Ca-Ga-Sn compound CaGaSn in No. 194, (10-10)-oriented surface, terminated by half a plane of Ca over GaSn
functional: r2SCAN
work function: 3.27 eV